Calculated properties

[DFT (LDA)] beta-cristobalite-type GeO2(110) surface [I-42d, No. 122], 5.4 Å film: ionization potential = 8.10 eV
[DFT-PBEsol] Ag2LaZn2(100) surface [I4/mmm, No. 139], 4.3 Å film: computed bandgap energy = 0.00 eV